| formula | space group | system | functional | remark | result |
|---|---|---|---|---|---|
| alpha-quartz SiO2 | P3221 | B on Si's site, charge -1, C2 symmetry, local vibrational mode: the 2nd highest of 2, in a phonon gap | r2SCAN meta-GGA | its lab check passed, but had no case like this; may lie within the host's longitudinal optical band | harmonic vibrational frequency shift on substituting ¹⁰B for the defect's ¹¹B 28.7 cm-1 |
| a-InGaZnO4 at a low density of 5.53 g/cm³ | - | O atom (bonded to 1 Ga and 3 Zn; 3.95 Å from the defect) at an O vacancy (charge 0; the missing O was bonded to 1 In, 1 Ga and 1 Zn; nearest metals Ga at 1.5 Å, Zn at 1.7 Å, In at 2.1 Å, Ga at 2.8 Å and Ga at 3.3 Å) | r2SCAN meta-GGA | not checked against measurements; a learned potential made the glass; with the core hole its sign may differ | ΔE_B(O 1s, initial state) with respect to the pristine-film O average 0.10 eV; O 1s binding energy shift without final-state effects, relative to the same atom in the absence of the defect 0.03 eV |
| TiN(111) having a complete layer of O at the next N positions with H on one O in three, as against amorphous SiO2 with 4.1 OH/nm² | - | initial uptake of bis(cyclopentadienyl)dihydridomolybdenum with no inhibitor, 10 Pa precursor partial pressure | transition-state theory on optB88-vdW//r2SCAN+rVV10 (no better than guessing on published processes) | r2SCAN+rVV10 missed its lab check on sticking probabilities; first steps on ideal surfaces, not a film's selectivity; one patch of a glass that a learned potential made; the limits are for a further step that takes 1 s or no time; the slab has a lower form; this approach missed its lab check on selectivity; uptake on SiO2 may be too high; uptake on oxidised TiN is rough | lower-bound log₁₀ uptake-rate ratio, oxidised TiN/SiO2, at 150 °C -5.9; lower-bound log₁₀ uptake-rate ratio, oxidised TiN/SiO2, at 250 °C -4.6; upper limit of lg(R_TiN,ox/R_SiO2) at T = 150 °C -3.0; upper limit of lg(R_TiN,ox/R_SiO2) at T = 250 °C -2.5 |
| bare Ru(0001) | - | dichlorobis(cyclopentadienyl)hafnium adsorbed on a full inhibitor layer of acetic acid (bound by AcOH → C2H3O2* + ½ H2; 7.6 per nm²), 1.57 nm² cell, gas at 10 Pa | transition-state theory on r2SCAN+rVV10 | not checked against measurements; with estimated vibrations | log10 θ_mol,eq (fractional, non-reactive) at 250 °C -10.1 |
| pristine Mo(110) | - | reaction Ru(tmm)(CO)3 → Ru(tmm)(CO)2* + CO* (Ru(tmm)(CO)3 = tricarbonyl(trimethylenemethane)ruthenium) at a full inhibitor layer of acetic acid (bound by AcOH → C2H3O* + O* + ½ H2; 3.9 per nm²), less one molecule per cell,, 1.54 nm² supercell | rev-vdW-DF2//r2SCAN+rVV10 | not checked against measurements; the inhibitors move aside, over an unknown barrier | reaction energy from the separated reactants to the adsorbed products -0.82 eV |
| 16-formula-unit anatase TiO2 cell containing 1 substitutional Al_Ti and 1 interstitial H_i | - | minimum-energy configuration among those examined, symmetry P1, at zero applied stress, ideal anatase axes ordered a ≤ b | PBEsol on r2SCAN+rVV10 geometries | this method missed its lab check | electronic dielectric constant along a 6.59; electronic dielectric constant ε_∞ along b 6.50; high-frequency dielectric constant along c 5.97 |
| gaseous PH(NMe2) | - | name: (dimethylamido)hydridophosphorus | binary-encounter-Bethe (BEB) theory on Hartree-Fock orbitals with an ωB97M-V threshold | not checked against measurements | k_iz (Maxwellian, T_e = 2 eV) 7.6e-16 m³/s; k_iz (Maxwellian, T_e = 3 eV) 4e-15 m³/s; k_iz (Maxwellian, T_e = 5 eV) 2e-14 m³/s; k_iz (Maxwellian, T_e = 10 eV) 8.8e-14 m³/s |
| bare (0001) β-Si3N4 | - | C atom (in C5H7O2; bonded to O and 2 C, and to N of the surface; one of 2 alike) of reacted acetylacetone (enol) (split into C5H7O2 (on N and Si) and H (on N)), adsorbate coverage of 0.67 per nm² | r2SCAN+rVV10 | the surface is metastable, as it has a lower form; other products may be lower | C–O bond length 1.49 Å; lower end of the C–C bond-length range 1.52 Å; max. C-C bond distance 1.57 Å; carbon–nitrogen bond distance to the surface 1.49 Å; Δz above the uppermost heavy atom of the adsorbate-free surface 1.0 Å |